In3Au6BiSb2 (No. 1) / r²SCAN / mean Bi–neighbor distance (6 nearest neighbors): 2.953 angstrom
Au6Sn2Bi3Sb (No. 38) / r²SCAN / mean Bi–neighbor distance (6 nearest neighbors): 2.920 angstrom
BiSbS2Te (No. 8) / rVV10 / mean Bi–neighbor distance (6 nearest neighbors): 2.974 angstrom / mean Sb–neighbor distance (6 nearest neighbors): 2.933 angstrom
ScBi3Se4Cl4 (Cm) / r2SCAN+D3(BJ) / mean Bi–neighbor distance (6 nearest neighbors): 2.882 angstrom / mean Sc–neighbor distance (6 nearest neighbors): 2.652 angstrom